crystal & system & theory & remark & peak cross-section of the O K-edge absorption (1st of 3 peaks) [Mb] & peak cross-section of the O K-edge absorption (2nd of 3 peaks) [Mb] & peak cross-section of the O K-edge absorption (3rd of 3 peaks) [Mb] \\
\hline
non-crystalline InGaZnO4 formed by cooling at 270 kelvin per picosecond & O atom (neighbours Zn at 1.92 Å (which has 4 O), Zn at 2.03 Å (4 O), In at 2.09 Å (6 O), In at 2.28 Å (6 O); 1.77 Å from the defect) at an O vacancy (charge +2; the missing O was bonded to 1 In, 1 Ga and 2 Zn; nearest metals Zn at 1.6 Å, In at 2.3 Å, Zn at 2.3 Å, Ga at 2.7 Å and In at 3.4 Å), 1 eV broadening, energy scale calibrated to ZnO's measured peak & r2SCAN with half a core hole & not checked against measurements; a learned potential made the glass & 1.06 & 1.04 & 0.52 \\